Computed values

## MnAu<sub>4</sub>Al<sub>2</sub> [I4/mmm]
GGA-PBEsol results
density of states within about 0.4 eV of the Fermi level: 0.414 states/eV per atom
largest spin moment on one atom: 3.553 μB

## LaNi<sub>2</sub>In [Pmma], Ag<sub>In</sub> defect, 1-in-8 replacement
BEEF-vdW results
density of states within about 0.4 eV of the Fermi level: 0.694 states/eV per atom

## Co5Ag3 [P3m1], Zn substituting for Co (site 5 of 5), 20% Zn
r²SCAN results
density of states within about 0.4 eV of the Fermi level: 0.677 states/eV per atom
spin polarisation near the Fermi level: -60.38 %
net spin moment of the cell: 7.418 μB
largest spin moment on one atom: 2.013 μB

## WRhAl<sub>2</sub> [Cmmm]
revTPSS results
density of states within about 0.4 eV of the Fermi level: 0.538 states/eV per atom

## Ta<sub>2</sub>AlC MAX phase [P6<sub>3</sub>/mmc], Hg<sub>Al</sub> defect, 1-in-8 replacement
HSE12 results
density of states within about 0.4 eV of the Fermi level: 0.249 states/eV per atom

## TiNbFe<sub>4</sub> [F-43m], Co<sub>Fe</sub> defect, 1-in-16 replacement
r²SCAN results
remark: doubtful
density of states within about 0.4 eV of the Fermi level: 0.957 states/eV per atom
spin polarisation near the Fermi level: -0.56 %
net spin moment of the cell: 28.59 μB
largest spin moment on one atom: 2.488 μB

## RuRhPt<sub>2</sub>Al<sub>4</sub> [P4mm], neutral V<sub>Al</sub> defect (next to 8 Pt), 32-atom supercell
DFT-LDA results
density of states within about 0.4 eV of the Fermi level: 0.299 states/eV per atom

## YAu<sub>4</sub>Zn<sub>3</sub> [R-3m]
OFR2 results
density of states within about 0.4 eV of the Fermi level: 0.365 states/eV per atom

## Hf<sub>3</sub>Ta<sub>2</sub>NbN<sub>6</sub> [P3m1], C<sub>N</sub> defect (site 4 of 6), 1-in-24 replacement
SCAN+rVV10 results
density of states within about 0.4 eV of the Fermi level: 0.277 states/eV per atom

## AmOBr [P4/nmm]
GGA-PBEsol results
remark: doubtful
density of states within about 0.4 eV of the Fermi level: 1.425 states/eV per atom
spin polarisation near the Fermi level: 100 %

## CaC<sub>6</sub> [P6<sub>3</sub>/mmc], neutral V<sub>C</sub> defect, 42-atom supercell
DFT-LDA results
density of states within about 0.4 eV of the Fermi level: 0.215 states/eV per atom

## Mo4Al3SiGe4 [Imm2]
HSE results
density of states within about 0.4 eV of the Fermi level: 0.414 states/eV per atom

## Sc<sub>4</sub>BiTe<sub>2</sub>Se [P2/m], Cl<sub>Se</sub> defect, 1-in-4 replacement
DFT-LDA results
density of states within about 0.4 eV of the Fermi level: 0.602 states/eV per atom

## Mg<sub>7</sub>InSn<sub>2</sub> [I4/mmm], Bi<sub>Sn</sub> defect, 10% Bi doping
r²SCAN results
density of states within about 0.4 eV of the Fermi level: 0.242 states/eV per atom

## Ta<sub>3</sub>NbW<sub>5</sub> [Imm2]
HSE results
density of states within about 0.4 eV of the Fermi level: 0.573 states/eV per atom
energy of mixing from Nb4W5 and Ta4W5 in the I4/mmm structure: 0.166 meV/atom

## WPt [Amm2]
GGA-PBEsol results
density of states within about 0.4 eV of the Fermi level: 0.596 states/eV per atom

## H-phase Ti<sub>2</sub>AlN, Co<sub>Al</sub> defect, 1-in-8 replacement
HSE results
density of states within about 0.4 eV of the Fermi level: 0.325 states/eV per atom

## Ta2Mo2S5Se3 [P3m1], neutral S-on-Se antisite (site 2 of 3), 48-atom cell
DFT-LDA results
remark: doubtful: the cells may differ in a second way, such as a distortion that only some of them made, so their differences needn't come from the stated change
density of states within about 0.4 eV of the Fermi level: 0.359 states/eV per atom

## Ir<sub>3</sub>Si [I4/mcm], Rh<sub>Ir</sub> defect (13-fold site), 1-in-24 replacement
GGA-PBEsol results
density of states within about 0.4 eV of the Fermi level: 0.595 states/eV per atom

## WTi<sub>3</sub>O<sub>8</sub> [C2/m], neutral V<sub>O</sub> defect (site 1 of 3), 36-atom supercell
r²SCAN results
density of states within about 0.4 eV of the Fermi level: 0.310 states/eV per atom
spin polarisation near the Fermi level: 24.20 %
net spin moment of the cell: 1.964 μB
largest spin moment on one atom: 0.458 μB

## Sr<sub>2</sub>AgCu<sub>3</sub>P<sub>4</sub> [P-4m2], neutral V<sub>Cu</sub> defect (4-fold site), 30-atom supercell
GGA-PBEsol results
density of states within about 0.4 eV of the Fermi level: 0.372 states/eV per atom

## Ir<sub>5</sub>Ge<sub>7</sub> [I4mm], neutral Ir<sub>Ge</sub> defect (5-fold site), 36-atom supercell
HSE results
density of states within about 0.4 eV of the Fermi level: 0.298 states/eV per atom

## Ca3FeN3 [Cmcm]
vdW-DF-cx results
density of states within about 0.4 eV of the Fermi level: 0.393 states/eV per atom
spin polarisation near the Fermi level: 12.64 %
largest spin moment on one atom: 1.962 μB

## ordered Sr<sub>4</sub>As<sub>0.5</sub>P<sub>2.5</sub> [I-4]
rev-vdW-DF2 results
density of states within about 0.4 eV of the Fermi level: 0.879 states/eV per atom